Simulation summary

Within r²SCAN+rVV10, Hf/Ag(111) (single adatom) (remark: functionals disagree on its spin) is found to have a d(ad–Ag), shortest, most stable site of 2.69 Å, a vertical distance above the outermost atom of the clean surface, at the minimum-energy site of 1.98 Å, a Bader charge in the ground-state adsorption site of 0.95 e, an absolute Hirshfeld spin moment of the adatom at its most stable site of 1.31 Bohr magnetons and an energy cost of moving from the fcc to the hcp hollow of -0.005 eV.